Computed values

hydroxylated wurtzite ZnO(0001) (5.6 bridging OH/nm²), surface Zn atom (bonded to 4 O, and to Cl of the adsorbate; 1.2 Å below the adsorbate-free surface's top heavy atom; one of 2 alike) beside reacted Cl2 (split into Cl (on Zn) and Cl (on O and Zn)), adsorbate coverage of 0.92 per nm²
functional: r2SCAN on r2SCAN+rVV10 geometries
remark: the slab has an unscreened polarization field; other products may be lower
Zn Bader charge (ground state): 1.30 e
q_Bader(Zn) with the core hole (hole charge included): 1.87 e
range of initial-state Zn 2p3/2 core-level shifts among like atoms (max − min): 0.08 eV